Calculated properties

crystal, space group, case, functional, remark, result
Mo4SSe7, Pm, +3% biaxial strain in the (001) plane, r²SCAN+D3(BJ), -, hole conductivity effective mass (directional harmonic mean) 0.743 m_e; E_strain 24.11 meV/atom; mean biaxial stress (tension positive) 6.292 GPa
monoclinic Ge2Bi2Te5, Cm, -, DFT-PBEsol, doubtful: the gap is so narrow that the bands may be inverted, hole conductivity effective mass (directional harmonic mean) 0.137 m_e
rhombohedral Li2Sr6SbAsO12, R-3, "+1.6% equibiaxial strain in (11-20), other strain components zero", DFT-r2SCAN, doubtful, hole conductivity effective mass (directional harmonic mean) 2.228 m_e
tetragonal Al3PAs2, I-4m2, -, DFT-PBEsol, -, hole conductivity effective mass (directional harmonic mean) 0.268 m_e; shear modulus (VRH average) 41.40 GPa; isotropic Young's modulus in the Voigt–Reuss–Hill (VRH) scheme 105.3 GPa; C11 140.6 GPa; C12 32.35 GPa
β-quartz GeO2, -, -, optB88-vdW, doubtful, hole conductivity effective mass (directional harmonic mean) 3.808 m_e
SnGeBi4Te8, -, "freestanding sheet, +3% in-plane uniaxial strain perpendicular to the shortest lattice vector, other dimensions fixed", DFT-PBE, -, hole conductivity effective mass (directional harmonic mean) 0.372 m_e; E_strain 4.721 meV/atom; uniaxial stress (tension positive) 2.134 N/m
α-Si3N4, -, "+1% equibiaxial strain in (11-20), other strain components zero", GFN1-xTB (tight binding), doubtful, hole conductivity effective mass (directional harmonic mean) 3.508 m_e
TiWO5, Pmn21, +0.8% biaxial strain in the (001) plane, DFT-PBE, -, hole conductivity effective mass (directional harmonic mean) 2.334 m_e; E_strain 1.129 meV/atom; mean biaxial stress (tension positive) 1.621 GPa
orthorhombic barium calcium zirconium oxide BaCaZr2O6, Pmm2, -, DFT-PBEsol, doubtful, hole conductivity effective mass (directional harmonic mean) 1.614 m_e
GeO, -, sheet, DFT-r2SCAN, doubtful, hole conductivity effective mass (directional harmonic mean) 1.528 m_e
monoclinic B4N3P, Cm, (001)-plane biaxial strain: -0.75%, optB88-vdW, -, hole conductivity effective mass (directional harmonic mean) 0.356 m_e
orthorhombic magnesium hafnium oxide MgHf2O5, Cmcm, -, LDA+U, doubtful, hole conductivity effective mass (directional harmonic mean) 1.017 m_e
cubic barium zirconium titanium oxide Ba2ZrTiO6, Fm-3m, at a pressure of 5 GPa, DFT (LDA), -, hole conductivity effective mass (directional harmonic mean) 1.146 m_e
monoclinic SnHfSi2O8, Cm, -, DFT-PBEsol, -, hole conductivity effective mass (directional harmonic mean) 1.891 m_e; ΔE relative to the Pm ordered structure (22% unlike pairs) -1.798 meV/atom
orthorhombic ZrSi2O6, C222, -, DFT-PBE, doubtful, hole conductivity effective mass (directional harmonic mean) 1.984 m_e
orthorhombic ordered Sc0.5In0.5N, Cmmm, -, DFT-PBEsol, doubtful, hole conductivity effective mass (directional harmonic mean) 0.667 m_e
rhombohedral scandium gallium aluminum oxide Sc2GaAlO6, R3, -, DFT-r2SCAN, doubtful, hole conductivity effective mass (directional harmonic mean) 1.986 m_e
orthorhombic Ga2AlPAs2, Imm2, (001)-plane biaxial strain: -0.5%, DFT-PBE, -, hole conductivity effective mass (directional harmonic mean) 0.167 m_e; E_strain 0.463 meV/atom; mean biaxial stress (tension positive) -0.583 GPa
monoclinic Ge2ScSbTe5, Cm, -, DFT-PBEsol, doubtful: the gap is so narrow that the bands may be inverted, hole conductivity effective mass (directional harmonic mean) 0.218 m_e
β-NaFeO2-type MgSiN2, -, -, DFT (LDA), -, hole conductivity effective mass (directional harmonic mean) 1.408 m_e
orthorhombic CsCdF2I, Pmmm, -, PBE+D3(BJ), -, hole conductivity effective mass (directional harmonic mean) 0.687 m_e
orthorhombic SiO2, C2221, -, DFT-PBEsol, doubtful, hole conductivity effective mass (directional harmonic mean) 2.438 m_e
rhombohedral strontium indium titanium oxide SrIn2TiO6, R32, -, LAK, doubtful, hole conductivity effective mass (directional harmonic mean) 1.944 m_e
rhombohedral Li2SbNbO6, R-3, +2% uniaxial deformation along [11-20], DFT-PBEsol, doubtful, hole conductivity effective mass (directional harmonic mean) 2.123 m_e
B1 MgO, -, (001)-plane biaxial strain: +0.8%, DFT-PBE, -, hole conductivity effective mass (directional harmonic mean) 0.862 m_e
B2NP, P-6m2, at 6 GPa, GFN1-xTB (tight binding), doubtful: it relaxed to a cell whose proportions differ from the given one's by over 8%, hole conductivity effective mass (directional harmonic mean) 0.205 m_e
rhombohedral calcium zirconium oxide Ca4ZrO6, R-3c, -, DFT-PBEsol, -, hole conductivity effective mass (directional harmonic mean) 1.728 m_e
monoclinic Cd4SiS6, Cc, -, DFT-PBEsol, -, hole conductivity effective mass (directional harmonic mean) 1.128 m_e
monoclinic ordered Ge0.1875Si0.8125, Pm, "+1.5% equibiaxial strain in (001), other strain components zero", GFN1-xTB (tight binding), -, hole conductivity effective mass (directional harmonic mean) 0.287 m_e
cubic SrSnO3, Pm-3m, -, RPBE, doubtful: the gap is so narrow that the bands may be inverted, hole conductivity effective mass (directional harmonic mean) 1.099 m_e
rhombohedral ordered In0.5Al0.5N, R3m, +1.6% uniaxial deformation along [0001], revTPSS, doubtful: the gap is so narrow that the bands may be inverted, hole conductivity effective mass (directional harmonic mean) 0.173 m_e
tetragonal K2TaSbO6, P4/mmm, -, DFT-PBEsol, doubtful, hole conductivity effective mass (directional harmonic mean) 1.207 m_e